Computed values

formula; system; theory; remark; activation energy for molecular desorption from the Arrhenius equation at 400 °C [eV]; log10 of the first-order rate constant for molecular desorption in s⁻¹ at 250 °C; log10 of the first-order rate constant for molecular desorption in s⁻¹ at 400 °C; log10 of the first-order rate constant for molecular desorption in s⁻¹ at 550 °C
a-SiO2 with a surface OH coverage of 4.1 per nm²; "MoCl5 adsorbed on a full inhibitor layer of HCOOH (bound by HCOOH + OH* → CHO2* + H2O; 4.1 per nm²), 1.45 nm² of surface per supercell"; transition-state theory on rev-vdW-DF2//r²SCAN+rVV10; "not checked against measurements; one patch of a glass that a learned potential made; the slab has a lower form; with estimated vibrations"; 0.75; 10.3; 12.0; 13.0